First-principles data

Within r2SCAN with HSE06 band edges, a film of CoSi2 on Si(110), with segregated C (remark: this method failed its lab check) is found to have an Ec − EF at the interface of 0.64 eV and an EF − Ev at the interface of 0.48 eV.
a film of RhSn2 on 6H-SiC(0001) was studied in r2SCAN with HSE06 band edges (remark: this method failed its lab check), where its Ec − EF at the interface equals 1.20 eV and its EF − Ev at the interface equals 1.71 eV.
Within r2SCAN+rVV10 with HSE06 band edges, the P6_3/mmc C(0001)/R-3m RbDyS2(10-14) contact (remark: this method failed a lab check: a barrier's change between two metals on one substrate; 4f levels left out) is found to have an Ec − EF at the interface of 2.57 eV and an EF − Ev at the interface of 0.57 eV.
Within r2SCAN+rVV10 with HSE06 band edges, P21/m MoTe2(001) on Pmn21 Cu2CdSiSe4(110) (remark: this method failed a lab check: a barrier's change between two metals on one substrate) is found to have an Ec − EF at the interface of 1.05 eV and an EF − Ev at the interface of 0.52 eV.